DFT results

crystal, space group, method, theoretical density [g/cc], formation energy with respect to competing phases [meV per atom], cohesive energy (E_coh) [eV atom⁻¹], D(EF) [per eV per atom]
VW3, Immm, DFT-r2SCAN, 16.43, 8, 7.23, 0.40